Simulation summary

crystal	symmetry	case	theory	remark	result
Zn3PbTe2Se2	Cmm2	-	PBEsol	-	polycrystalline transverse sound velocity 1.560 km s⁻¹; Debye temperature (elastic) 173.0 K
tin lead germanide (SnPb3Ge8)	Cm	-	PBEsol	-	average DOS within approximately ±0.4 eV of the Fermi level 0.254 states/eV per atom; G_VRH 18.80 GPa; polycrystalline Young's modulus (Hill) 50.04 GPa; maximum phonon frequency at Γ (simulation cell) 268.4 1/cm; Poisson's ratio νH in the Hill approximation 0.331; polycrystalline longitudinal sound velocity 3.361 km s⁻¹
Pb2SrS3	P-3m1	-	r2SCAN	-	K0 56 GPa
calcium platinum gold phosphide (Ca2PtAuP2)	P-6m2	+4.5% biaxial strain in (001), no Poisson relaxation	r2SCAN	-	average distance from each atom to its closest neighbor 2.659 Å; min. Pt–1NN distance 2.415 Å; largest Pt–ligand distance in the first coordination shell 2.451 Å
magnesium tin sulfide (MgSn2S3)	I4/mmm	-	GLLB-SC	doubtful	me* 0.24 m_0
Ga2Al2P3Bi	P3m1	-	PBEsol	-	lowest optical-branch frequency at the BZ center (negative for an imaginary mode) 33.87 1/cm
MgNi2Al intermetallic	P4/mmm	+0.75% uniaxial strain parallel to [110]	PBEsol	without LO-TO splitting	highest Γ-point phonon frequency 329 1/cm
Al3NPAs	Imm2	-	BLYP	-	atomic volume 18 Å3/atom